Computed values

Q: What does r²SCAN+rVV10 give for C7H6Cl2N2O (P2_1/c)?
A: The electrons per atom (filled shells, N 2p) is 3.7, the band centre from the valence band top (filled shells, N 2p) is -4.78 eV, the electrons per atom (filled shells, Cl 3p) is 5.1 and the band centre from the valence band top (filled shells, Cl 3p) is -2.88 eV.